Crystal & System & Functional & Remark & Binding energy (positive if bound) relative to 4 free H atoms (Fermi level at the CBM of Si) [eV] \\
\hline
Si vacancy with added 4 H near the interface of SiO2 on Si(001) (model 3) & 3.4 Å deep in Si, measured from interface 1 & HSE06 & one site in one model; includes a wider rearrangement of the stack; not checked against measurements & 11.60 \\